Computed values

Formula & Symmetry & Functional & Wavelength at the reflectance minimum [nm] & Reflectivity at the bottom of the spectral dip [%] \\
\hline
tetragonal Ru₅Hf₂MgB₂ & #127 & DFT-r2SCAN & 580 & 44 \\